Computed values

1. ordered Mg0.25Cd0.75S0.5Se0.5 [#160]: r²SCAN E_form -0.98 eV/atom
2. vanadium lead bromide (VPb2Br6) [#12]: rMS-RPBEl magnetic moment per atom 0.33 μB per atom
3. K3PS4 [#217]: PET-MAD-S 1.6+D3(BJ) (machine-learned potential) second-order elastic constant C11 47.56 GPa, second-order elastic constant C12 7.47 GPa, second-order elastic constant C44 -7.43 GPa
4. lithium tin oxide (Li2SnO3) [#65]: HSE (remark: without LO-TO splitting) maximum zone-center phonon frequency (no LO-TO splitting) 640 cm^-1
5. GaPOS3 [P1]: MACE-MPA-0 (machine-learned potential) E_form -0.82 eV/atom
6. Mo2Ru4AgAl [R-3m], -2.4% uniaxial strain along [0001]: GGA-PBEsol atomic volume 14.1 Å³/atom
7. scandium carbide (Sc5C) [#166]: r²SCAN frequency of the lowest Γ-point optical mode (negative values denote imaginary frequencies) 49.77 cm^-1
8. tantalum niobium germanide (TaNbGe) [#69]: optB86b-vdW D(E) averaged from about 0.2 eV below to about 0.2 eV above EF 0.646 states/eV per atom